Calculated properties

Formula  Case  Functional  Remark  Result
amorphous Si3N4 with 4.3×10¹⁴ cm⁻² NH2 and 4.3×10¹⁴ cm⁻² NH  reaction [C2H3O2]* + Mo(C6H6)2 → [C2H3O2]Mo(C6H6)* + C6H6 at a full inhibitor layer of acetic acid (bound by AcOH + NH2* → C2H3O2* + NH3; 4.3 per nm²), less one molecule per cell,, 1.16 nm² supercell, gas pressure 10 Pa  transition-state theory on r²SCAN+rVV10  not checked against measurements; from a constrained structure, not a true saddle; its edge-sharing tetrahedra may be unusually reactive; one patch of a glass that a learned potential made; the slab has a lower form; the true top may be higher; with estimated vibrations  Arrhenius activation energy of the surface reaction starting from the adsorbed state at 250 °C 0.69 eV; log10 of the prefactor of the reaction from the adsorbed state in s⁻¹ at 250 °C 12.2; log k (base 10, k in s⁻¹) for the surface reaction from the adsorbed state at 250 °C 5.6
[MnO3(OH)]⁻ = [MnO4]²⁻ + H⁺ (aqueous)  -  ωB97M-V/SMD//B3LYP-D4 with no outer waters and a literature proton hydration energy  this method missed its lab check; the method's mean absolute error on like measurements is 4.1 log units  pK_a at 25 °C 11.3; standard Gibbs energy of reaction (Δ_rG°) at 25 °C 64.3 kJ mol⁻¹
clean Ru(0001)  reaction [C6H5N]H* + Ru(dmpd)2 → [C6H5N]Ru(dmpd)* + Hdmpd (Ru(dmpd)2 = bis(2,4-dimethylpentadienyl)ruthenium) at a full inhibitor layer of aniline (bound by aniline → C6H6N* + ½ H2; 1.9 per nm²), supercell area of 1.57 nm²  r²SCAN+rVV10  a spectator ligand has slipped on or left its metal  partial charge of the reacting N atom at the transition state from Bader analysis -1.16 e; partial charge of the reacting H atom at the transition state from Bader analysis 0.28 e; partial charge of the reacting Ru atom at the transition state from Bader analysis 0.85 e; partial charge of the reacting C atom at the transition state from Bader analysis -0.24 e
N on O's site in amorphous In-Ga-Zn oxide (In:Ga:Zn = 2:1:1)  at an O site originally bonded to Ga at 1.86 Å, Ga at 1.88 Å, Zn at 2.10 Å, In at 2.14 Å, Fermi level at the conduction band minimum, against ½N2 and ½O2  HSE  a learned potential made the glass; not checked against measurements, and a related check on crystals missed; one site in one model  formation energy in charge state +1 5.51 eV; formation energy in charge state -1 3.60 eV
intrinsic stacking fault (ISF) on (111) in random fcc Cu0.917Ga0.083  segregation-free  r²SCAN  this method missed its lab check  stacking fault energy 5.4 mJ/m²
gaseous ZnMe(CF3)  name: methyl(trifluoromethyl)zinc  ωB97M-V without VV10//ωB97X-D3(BJ)  -  dipole moment 3.06 D
the aqueous oxidation of the Ge-Ge bond of GeH2(GeH3)-GeH3 (a cluster model of germanium) by HOCl  3 further explicit waters, etchant at 1 mol/L, one-step oxidation  ωB97M-V/C-PCM//B3LYP-D4  this method missed its lab check  Gibbs free energy of the reactant complex relative to the separated reactants at 25 °C 41.0 kJ mol⁻¹; Gibbs energy of the transition state relative to the separated reactants (2 Ge-O bonds form, Ge-Ge breaks, O-Cl breaks and H transfer, 25 °C) 155.2 kJ/mol; product-complex free energy at 25 °C, referenced to the free reactants -254.2 kJ mol⁻¹
amorphous Al2O3 with 7.2 OH/nm²  reaction C6H5S* + H2 → PhSH + H* at a full inhibitor layer of benzenethiol (bound by PhSH + OH* → C6H5S* + H2O; 2.7 per nm²), 1.11 nm² supercell, gas pressure 10 Pa  transition-state theory on rev-vdW-DF2//r²SCAN+rVV10  r2SCAN+rVV10 missed its lab check on layers' densities and losses; a higher saddle may lie on the way; one patch of a glass that a learned potential made; the reference surface relaxed to a lower form; the slab has a lower form  log10 k_r (reverse reaction, k_r in s⁻¹) at 250 °C 8.7; log10 γ (γ = reaction probability per collision) at 250 °C -15.7
melt-quenched amorphous InGaZnO4 (quench rate 270 K/ps)  In atom (with a share of the trapped electrons; neighbours O at 2.13, 2.21, 2.25, 2.55 and 2.56 Å; nearest metal Ga at 2.62 Å; 2.05 Å from the defect) at an O vacancy holding one H (charge -1; as H on metal; the missing O was bonded to 1 In, 1 Ga and 2 Zn; nearest metals Zn at 1.8 Å, In at 2.0 Å, Ga at 2.2 Å, Zn at 2.3 Å and In at 3.4 Å)  LAK ΔSCF on r²SCAN geometries  not checked against measurements; a learned potential made the glass; it may ionize in a larger cell; metals trap two of the electrons, and in HSE06 such forms are almost never as stable as charge +1; includes a lasting rearrangement of the glass; without the cell's charged background, about 0.2 eV higher per unit of positive charge  ΔE_B(In 3d) with respect to the pristine-film In average -0.61 eV
In-Ga-Zn oxide (amorphous, 3:1:2 metal atomic ratio)  Ga atom (bonded to 4 O; 3.91 Å from the defect) at interstitial H (charge +1; as a hydroxyl; nearest metals Zn at 2.3 Å, Zn at 2.4 Å, In at 2.6 Å, In at 2.6 Å and In at 2.8 Å)  HSE06 on r²SCAN geometries  such values missed their lab check; a learned potential made the glass  C_Q (e²qQ/h) of ⁷¹Ga -20.1 MHz
F–Cl pair (neutral atoms, isolated)  lowest-energy state found, zero impact parameter, as a function of c.m. collision energy  scalar-relativistic PBE0  not checked against measurements  distance of closest approach at 1000 eV 0.3508 Å; distance of closest approach at 3000 eV 0.2154 Å
hydroxyl-terminated monoclinic HfO2(-111) with 2.3 terminal and 2.3 bridged OH per nm²  gain peak (mostly the antisymmetric deformation of CH3 bonded to N; the lower in wavenumber of 2 such) in the infrared difference spectrum (after less before, reacting groups only, field normal to the surface, 20 cm-1 line width) of the step O-H* + SiMe2(NMe2)2 → O-SiMe2(NMe2)* + HNMe2, simulation cell of 1.3 nm²  r²SCAN+rVV10  not checked against measurements; the product may have lower forms  increase in infrared intensity per cell (equivalent single line of the same height) 5.7 km/mol
Pt(MeCp)Me3 adsorbed on 4H-SiC(0001), with one OH on each top Si atom  associative (non-dissociative) adsorption at 1.02 nm⁻²  r²SCAN+rVV10  an idealized termination  deformation energy of the substrate 0.01 eV; adsorbate deformation energy 0.01 eV; adsorbate-surface interaction energy E_int at the adsorbed geometry -0.62 eV; non-local dispersion part of the adsorption energy -0.46 eV
clean silicon (100) surface with p(2×2) ordering of buckled dimers  SiH4 adsorbed, supercell area of 1.18 nm²  optB88-vdW//r²SCAN+rVV10  not checked against measurements  adsorption energy for molecular (undissociated) adsorption, negative if favourable -0.42 eV
aqueous cleavage of the B-O bond of [B(OH)F2-OSiH3]⁻ (a cluster model of borosilicate glass) by water  3 further explicit waters, in pure water, dissociative path  ωB97M-V/SMD//B3LYP-D4  this method missed its lab check; no saddle was found, so a constrained structure stands in for it  electronic energy of the first transition state relative to the separated reactants (B-O breaks) 68.3 kJ/mol; electronic energy of TS2 (B–O bond formation) relative to separated reactants 53.9 kJ mol⁻¹
Ir(Me-amd)(CO) + NH3 → IrH(Me-amd)(NH2)(CO) (oxidative addition, gas phase)  Me-amd: N,N'-dimethylacetamidinate  PW6B95-D3(BJ)//ωB97X-D3(BJ)  the same calculation in ωB97M-V missed its lab check on activation energies  enthalpic barrier at 298 K from infinitely separated reactants along the singlet reaction path -45.4 kJ mol⁻¹